First-principles data

When a Si–Mg defect pair (Si_{C}–Mg_{Si}) in 4H-silicon carbide (P6₃mc) (Si on h and C on k, m = 1 μB at charge +1, m = 0 μB at charge 0, q = 0 in a metastable configuration) is calculated with DFT-HSE06 (remark: it has rearranged away from the named sites; one charge is never the lowest (negative U); such values missed their lab check), the Franck–Condon relaxation energy in charge state +1 after a vertical transition from charge state 0 is 0.53 eV, the Huang–Rhys factor in charge state +1, starting from the geometry of charge state 0 is 19, the ħω_eff, charge state q = +1, along the +1/0 configuration coordinate is 24 meV, the Franck–Condon relaxation energy in charge state 0 after a vertical transition from charge state +1 is 0.74 eV, the Huang–Rhys factor in charge state 0, starting from the geometry of charge state +1 is 28 and the ħω_eff, charge state q = 0, along the +1/0 configuration coordinate is 24 meV.

When a vacancy–C defect pair (V_{N}–C_{Si}) in β-silicon nitride (3-fold Si-coordinated N site, mean distance 1.74 Å, total magnetic moment 1 μB for q = -2 and 0 μB for q = -3, metastable configuration for q = -3) is calculated with HISS (remark: the same atoms are lower as another defect; such values missed their lab check), the Franck–Condon relaxation energy in charge state -2 after a vertical transition from charge state -3 is 0.79 eV, the Huang–Rhys factor in charge state -2, starting from the geometry of charge state -3 is 12, the ħω_eff, charge state q = -2, along the -2/-3 configuration coordinate is 56 meV, the Franck–Condon relaxation energy in charge state -3 after a vertical transition from charge state -2 is 0.71 eV, the Huang–Rhys factor in charge state -3, starting from the geometry of charge state -2 is 11 and the ħω_eff, charge state q = -3, along the -2/-3 configuration coordinate is 55 meV.

When a Tc atom occupying an Al lattice site (Tc_{Al}) in sapphire (aluminum oxide) (total spin moment of 1 μB in the -1 charge state and 0 μB in the -2 charge state) is calculated with DD-r2SCAN (remark: a lower electronic state was found; such values missed their lab check), the Franck–Condon relaxation energy in charge state -1 after a vertical transition from charge state -2 is 1.33 eV, the Huang–Rhys factor in charge state -1, starting from the geometry of charge state -2 is 20, the ħω_eff, charge state q = -1, along the -1/-2 configuration coordinate is 58 meV, the Franck–Condon relaxation energy in charge state -2 after a vertical transition from charge state -1 is 1.25 eV, the Huang–Rhys factor in charge state -2, starting from the geometry of charge state -1 is 19 and the ħω_eff, charge state q = -2, along the -1/-2 configuration coordinate is 56 meV.

When Al on Si's site next to Se on Si's site in diamond cubic Si (Fd-3m) (net spin 0 μB at charge +1 and 1 μB at charge 0) is calculated with DFT-HSE06 (remark: such values missed their lab check), the Franck–Condon relaxation energy in charge state +1 after a vertical transition from charge state 0 is 0.05 eV, the Huang–Rhys factor in charge state +1, starting from the geometry of charge state 0 is 2.2, the ħω_eff, charge state q = +1, along the +1/0 configuration coordinate is 22 meV, the Franck–Condon relaxation energy in charge state 0 after a vertical transition from charge state +1 is 0.04 eV, the Huang–Rhys factor in charge state 0, starting from the geometry of charge state +1 is 2.0 and the ħω_eff, charge state q = 0, along the +1/0 configuration coordinate is 21 meV.